Simulation summary

bare (111) surface of cubic bixbyite In2O3, surface In atom (bonded to 5 O, and to O of the adsorbate; 0.9 Å below the adsorbate-free surface's top heavy atom) beside intact adsorbed iPrOH, coverage 0.56 per nm² by PBEsol ΔSCF on r2SCAN+rVV10 geometries (remark: its calibration, in a metal, may not carry over) => core-level In 3d5/2 binding energy (from the vacuum level of the adsorbate-free surface, calibrated to one measured line) 449.25 eV